DFT results

Crystal  Space group  Method  Remark  Heat of formation [eV/atom]
Ta4VN5  P-6m2, #187  r2SCAN  -  -1.3
Sc2SbSe  P4/mmm  r2SCAN  -  -1.5
GeSnO4  Cc  WC  doubtful: it includes the strain energy of another functional's geometry  -1.5
Hf2GaO  R3m, #160  r2SCAN+D3(BJ)-ATM  -  -1.4
Pt2Ni2Cu3Ru  Fmmm  PET-OMat-S (machine-learned potential)  -  0.0
Zr3CuAu2Ga3Sn3  P-1  r2SCAN  -  -0.4
W3Ta  R-3m  vdW-DF  doubtful: it includes the strain energy of another functional's geometry  -0.1
HfMoGe2  Imm2, #44  HSE06  -  -0.1
W2IrRh  I4/mmm, #139  r2SCAN  -  -0.2
MgPb2SnTe4  P2/m, #10  r2SCAN+rVV10  -  -0.5
La2PtSi3  Imm2  LDA  doubtful: it includes the strain energy of another functional's geometry  -1.0
lanthanum orthotantalate (LaTaO4)  I4_1/a, #88  HSE06  -  -3.4